First-principles data

Within HISS, interstitial F in amorphous In-Ga-O with an In/Ga atomic ratio of 1/1 (fluoride bridging three In atoms when the charge is -1, In–F bonds 2.22 Å, 2.35 Å and 2.53 Å long, E<sub>F</sub> at the conduction band bottom, F chemical potential taken from ½F<sub>2</sub>) (remark: a learned potential made the glass; not checked against measurements; one site in one model) is found to have a formation energy (charge -1) of -3.36 eV. Within optB88-vdW//rev-vdW-DF2, HCO on CO-precovered Rh(111) (9.9 CO/nm²) (lateral cell area: 1.01 nm²) (remark: the same calculation in rev-vdW-DF2 missed its lab check on clean surfaces) is found to have a formation energy (against CH4(g), H2O(g) and H2(g)) of 1.54 eV. Within optB88-vdW//rev-vdW-DF2, adsorbed SiCl<sub>2</sub>OCH(CH<sub>3</sub>)<sub>2</sub> on Si–Ti-terminated C54-TiSi<sub>2</sub>(131) (lattice constants ordered a < b < c) (remark: the same calculation in rev-vdW-DF2 missed its lab check; some starts fell apart, so it may be short-lived) is found to have a formation energy (against CH4(g), H2O(g), SiH4(g), HCl(g) and H2(g)) of -3.02 eV. N(CH3)2 adsorbed on Mo(111) was studied in optB88-vdW//rev-vdW-DF2 (remark: the same calculation in rev-vdW-DF2 missed its lab check), where its formation energy (against CH4(g), NH3(g) and H2(g)) equals 0.47 eV. molecular O<sub>2</sub> at an interstitial site in a-In-Zn-O (In:Zn atomic ratio 1:1) (at a site beside a void where it rests at charge -1 as a superoxide ion, with O bonded to Zn at 1.99 Å, Zn at 2.09 Å, and O bonded to Zn at 2.32 Å, In at 2.41 Å, Fermi level at the conduction band minimum, against O2 gas) was studied in r²SCAN (remark: a learned potential made the glass; not checked against measurements, and a related check on crystals missed; without dispersion; one site in one model; includes a lasting rearrangement of the glass), where its formation energy (charge -2) equals 0.48 eV. a substitutional nitrogen impurity (N_O) in amorphous In-Ga-Zn-O of composition In:Ga:Zn = 1:3:2 (relative to half a molecule each of N<sub>2</sub> and O<sub>2</sub>, electron chemical potential at the CBM, O site with original nearest neighbours Ga at 1.82, 1.88 Å and Zn at 1.94 Å) was studied in DD-PBE0 (remark: a learned potential made the glass; not checked against measurements, and a related check on crystals missed; one site in one model), where its formation energy (charge +1) equals 6.52 eV and its formation energy (charge -1) equals 3.20 eV. Ru(CH3NC(CH3)NCH2)(Me-amd) adsorbed on Ru/Si-terminated CsCl-type RuSi(110) (Me-amd: N,N'-dimethylacetamidinate) was studied in RPBE//rev-vdW-DF2 (remark: the same calculation in rev-vdW-DF2 missed its lab check), where its formation energy (against Ru(s), CH4(g), NH3(g) and H2(g)) equals 12.32 eV. Within rev-vdW-DF2, COH adsorbed on the Al-terminated (110) surface of γ-TiAl (remark: this method missed its lab check) is found to have a formation energy (against CH4(g), H2O(g) and H2(g)) of 1.50 eV. Within DD-PBE0, molecular N<sub>2</sub> at an interstitial site in a-In-Zn-O (In:Zn atomic ratio 1:2) (at a site beside a void where it rests at charge 0 as an N2 molecule, with N bonded to Zn at 2.07 Å, and N bonded to In at 2.62 Å, Fermi level at the conduction band minimum, against N2 gas) (remark: a learned potential made the glass; not checked against measurements; without dispersion; one site in one model) is found to have a formation energy (charge 0) of 1.46 eV. atomic H adsorbed on Si-terminated tetragonal MoSi2(112) precovered with 7.3 H per nm² (lateral cell area: 1.24 nm²) was studied in r²SCAN+rVV10//rev-vdW-DF2 (remark: the same calculation in rev-vdW-DF2 missed its lab check on clean surfaces), where its formation energy (against H2(g)) equals -0.35 eV and its change in adsorption energy from the clean surface (positive if weaker) equals 0.28 eV. atomic H adsorbed on Ru(0001) precovered with 1.9 chd per nm² (1.59 nm² cell, chd: 1,3-cyclohexadiene) was studied in RPBE//rev-vdW-DF2 (remark: the same calculation in rev-vdW-DF2 missed its lab check on clean surfaces), where its formation energy (against H2(g)) equals -0.51 eV. Within r²SCAN+rVV10//rev-vdW-DF2, Ir(cyclo[CH<sub>2</sub>CHCHCHCHCH])/Ir(111) (remark: the same calculation in rev-vdW-DF2 missed its lab check) is found to have a formation energy (against Ir(s), CH4(g) and H2(g)) of 6.39 eV. CH<sub>3</sub>CNCH<sub>2</sub> on Ni/Si-terminated NiSi(111) was studied in optB88-vdW//rev-vdW-DF2 (remark: the same calculation in rev-vdW-DF2 missed its lab check), where its formation energy (against CH4(g), NH3(g) and H2(g)) equals 2.46 eV. Within r²SCAN+rVV10//rev-vdW-DF2, SiHI2 adsorbed on Si-terminated HfSi(210) (axes b < c < a) (remark: the same calculation in rev-vdW-DF2 missed its lab check; an adsorbate has partly split) is found to have a formation energy (against HI(g), SiH4(g) and H2(g)) of -3.59 eV. Within optB88-vdW//rev-vdW-DF2, CH<sub>3</sub>C(C)CH<sub>3</sub> on Al/Ni-terminated NiAl(110) (remark: the same calculation in rev-vdW-DF2 missed its lab check) is found to have a formation energy (against CH4(g) and H2(g)) of 3.57 eV. IrF adsorbed on Si-terminated IrSi(011) (axes b < a < c) was studied in RPBE//rev-vdW-DF2 (remark: the same calculation in rev-vdW-DF2 missed its lab check), where its formation energy (against Ir(s), HF(g) and H2(g)) equals 0.65 eV. Within r²SCAN, molecular N<sub>2</sub> at an interstitial site in a-Ga-Zn-O (Ga:Zn atomic ratio 2:1) (E<sub>F</sub> = E<sub>C</sub>, N<sub>2</sub> gas reference, site bordering a void, molecular N<sub>2</sub> for q = 0, one N without metal bonds, the other with N–Zn bond length 2.34 Å) (remark: a learned potential made the glass; not checked against measurements; without dispersion; one site in one model) is found to have a formation energy (charge 0) of 0.51 eV. Within HISS, a substitutional chlorine impurity (Cl_O) in amorphous In-Ga-Zn-O of composition In:Ga:Zn = 1:2:1 (O site coordinated by one Zn (1.99 Å), two In (2.16, 2.23 Å) and one Ga (2.18 Å) in the pristine host, Fermi level at CBM, relative to ½Cl<sub>2</sub> and ½O<sub>2</sub>) (remark: a learned potential made the glass; not checked against measurements; one site in one model) is found to have a formation energy (charge +1) of 2.30 eV. Within HSE, H interstitial near the interface of noncrystalline SiO<sub>2</sub> on noncrystalline InGaZnO<sub>4</sub> (model 2) (distance to interface 2 = 4.0 Å, in a-SiO<sub>2</sub>, CN(O) = 1 at q = +1, CN(Si) = 1 at q = -1, E<sub>F</sub> - E<sub>VBM</sub>(a-InGaZnO<sub>4</sub>) = 0, μ referenced to H<sub>2</sub> molecules) (remark: one site in one model; not checked against measurements) is found to have a formation energy (charge 0) of 2.31 eV and a formation energy (charge -1) of 4.84 eV. the Ta(CH<sub>2</sub>)(CH<sub>3</sub>)<sub>2</sub>Cl<sub>2</sub> adsorbate on an ε-TaN(10-11) slab with N termination was studied in optB88-vdW//rev-vdW-DF2 (remark: the same calculation in rev-vdW-DF2 missed its lab check), where its formation energy (against Ta(s), CH4(g), HCl(g) and H2(g)) equals -3.16 eV. the F dopant at the O site of amorphous Ga-Zn-O with cation ratio Ga:Zn = 1:5 (O site whose first shell was Zn at 1.93, 1.95, 1.95 and 2.02 Å, electron chemical potential at the CBM, atomic chemical potentials set by ½F<sub>2</sub> and ½O<sub>2</sub>) was studied in HSE06 (relaxed in HSE06) (remark: a learned potential made the glass; not checked against measurements; one site in one model; the ion has left its site, so it's more like an interstitial near a neutral vacancy), where its formation energy (charge -1) equals 0.19 eV. Within HISS, N on O's site in amorphous In-Ga-Zn oxide (In:Ga:Zn = 3:2:1) (at an O site originally bonded to Ga at 1.98 Å, Ga at 2.11 Å, In at 2.12 Å, In at 2.19 Å, Fermi level at the conduction band minimum, against ½N2 and ½O2) (remark: a learned potential made the glass; not checked against measurements, and a related check on crystals missed; one site in one model) is found to have a formation energy (charge +1) of 6.62 eV and a formation energy (charge -1) of 3.61 eV. a substitutional chlorine impurity (Cl_O) in amorphous In-Ga-Zn-O of composition In:Ga:Zn = 3:1:1 (average over sites, Fermi energy at the conduction band bottom, with respect to ½Cl<sub>2</sub> and ½O<sub>2</sub>) was studied in HSE06 (relaxed in HSE06) (remark: a learned potential made the glass; not checked against measurements; the sites that gave a value needn't be typical; some sites trap no further electrons; some of its traps are shallow in r2SCAN, and may ionise in a larger cell), where its formation energy (charge -1) equals 3.25 eV. the ring species CH(SiCl<sub>2</sub>)CHCHCHCH adsorbed on TiSi(210) with Si as the outermost layer (b axis shortest, a axis longest) was studied in r²SCAN+rVV10//rev-vdW-DF2 (remark: the same calculation in rev-vdW-DF2 missed its lab check), where its formation energy (against HCl(g), SiH4(g), CH4(g) and H2(g)) equals 3.05 eV. chlorine substituting for oxygen in amorphous InGaZnO<sub>4</sub> with a low density of 5.24 g/cm³ (relative to half a molecule each of Cl<sub>2</sub> and O<sub>2</sub>, electron chemical potential at the CBM, O site with original nearest neighbours Ga at 1.82, 1.89 Å and Zn at 2.03 Å) was studied in HISS (remark: a learned potential made the glass; not checked against measurements; one site in one model), where its formation energy (charge +1) equals 1.70 eV and its formation energy (charge -1) equals 1.89 eV. CH3C(O)N adsorbed on Co(0001) was studied in RPBE//rev-vdW-DF2 (remark: the same calculation in rev-vdW-DF2 missed its lab check), where its formation energy (against CH4(g), NH3(g), H2O(g) and H2(g)) equals 3.12 eV. Within r²SCAN+rVV10//rev-vdW-DF2, Hf(HI)(NH) on Hf/N-terminated HfN(100) (remark: the same calculation in rev-vdW-DF2 missed its lab check; the program warned about an electronic state; some starts fell apart, so it may be short-lived) is found to have a formation energy (against Hf(s), HI(g), NH3(g) and H2(g)) of -1.38 eV. Within RPBE//rev-vdW-DF2, SiHBr adsorbed on the Si-terminated Mo<sub>3</sub>Si(110) surface (remark: the same calculation in rev-vdW-DF2 missed its lab check; some starts fell apart, so it may be short-lived) is found to have a formation energy (against SiH4(g), HBr(g) and H2(g)) of -1.33 eV. Within r²SCAN+rVV10//rev-vdW-DF2, CH3CH(O)CH2NCH2 adsorbed on Ni-terminated δ-Ni2Si(100) (axes b < a < c) (remark: the same calculation in rev-vdW-DF2 missed its lab check) is found to have a formation energy (against CH4(g), NH3(g), H2O(g) and H2(g)) of 3.29 eV. Within RPBE//rev-vdW-DF2, ring-C6 adsorbed on Si-terminated MnP-type RhSi(011) (axes b < a < c) (ring-C6: a ring of bare carbon atoms) (remark: the same calculation in rev-vdW-DF2 missed its lab check) is found to have a formation energy (against CH4(g) and H2(g)) of 14.60 eV. interstitial H near the interface of monoclinic HfO2(001) on amorphous SiO2 (5.6 Å into the monoclinic HfO2 from interface 2, bonded to 1 O at charge +1, bonded to 3 Hf at charge -1, Fermi level at the VBM of monoclinic HfO2, against H2 molecules) was studied in HSE (remark: one site in one model; its depth differs with its charge; not checked against measurements), where its formation energy (charge -1) equals 5.23 eV. Within HSE, interstitial O in amorphous In-Zn oxide (In:Zn = 1:3) (at a site where it rests at charge 0 as a peroxide ion, with O bonded to Zn at 2.08 Å, In at 2.27 Å, and O bonded to Zn at 2.02 Å, Zn at 2.02 Å, Zn at 2.05 Å, Fermi level at the conduction band minimum, against ½O2) (remark: a learned potential made the glass; not checked against measurements, and a related check on crystals missed; one site in one model) is found to have a formation energy (charge 0) of 1.01 eV.